Simulation summary

the aqueous cleavage of the Si-Ge bond of SiH2(GeH3)-GeH3 (a cluster model of SiGe) by OH⁻, 6 further explicit waters, etchant at 1 mol/L, associative path
functional: PBE0-D3(BJ)/SMD//B3LYP-D4
remark: this method missed its lab check; the change with temperature is unreliable; ωB97M-V's barriers for Ge and SiGe are far above those from measured etch rates
log10 of the Eyring rate per bond in s⁻¹ (80 °C, 1 mol/L of etchant): 3.0

HNMe2 adsorbed on hydroxylated α-Al2O3(1-102), with 4.1 terminal OH and 4.1 bridging OH per nm², associative (non-dissociative) adsorption at 0.82 nm⁻²
functional: ωB97M-V//r2SCAN+rVV10
remark: not checked against measurements
adsorption energy (negative if bound): -1.70 eV

non-crystalline In-Zn oxide of metal composition In:Zn = 1:2, In atom (with a share of the trapped electrons; neighbours O at 2.11, 2.16 and 2.39 Å; nearest metal In at 3.10 Å; 3.88 Å from the defect) at an O vacancy holding one H (charge -1; as H on metal; the missing O was bonded to 2 In and 2 Zn; nearest metals Zn at 1.9 Å, In at 2.1 Å, Zn at 2.4 Å, In at 2.5 Å and Zn at 2.9 Å)
functional: DFT (r2SCAN)
remark: such values missed their lab check, which had only other elements; a learned potential made the glass; it may ionize in a larger cell; metals trap two of the electrons, and in HSE06 such forms are almost never as stable as charge +1; includes a lasting rearrangement of the glass
quadrupole coupling C_Q of ¹¹⁵In: 318 MHz
field-gradient asymmetry η: 0.67

strained H:Si(001)-2×1 (ε_∥ = −3.0%), neutral S atom on Si's site, 2.22 nm² supercell
functional: HSE06-D3(BJ)//r2SCAN+rVV10
remark: r2SCAN+rVV10 missed its lab check; a carrier lies partly on the slab's underside; its electronic state is in doubt
segregation energy from the ninth atomic layer to the fourth atomic layer (under a dimer row) (negative if favourable): 0.04 eV